Simulation summary

WGe2SiO8 (Immm, no. 71)
functional: PBE
ΔHf: -1.8 eV per atom

CoMn (Pm-3m, no. 221)
functional: PBE
ΔHf: 0.0 eV per atom